{"compound": "wurtzite GaN", "space_group": "P63mc", "system": "Be on Ga's site next to Mn on Ga's site, charge +1, spin 1, about Cs symmetry", "method": "r²SCAN on HSE06 geometries", "net unpaired spin on all beryllium atoms combined [electrons]": 0.01, "net unpaired spin on all gallium atoms combined [electrons]": 0.11, "net unpaired spin on all manganese atoms combined [electrons]": 1.95, "net unpaired spin on all nitrogen atoms combined [electrons]": -0.07}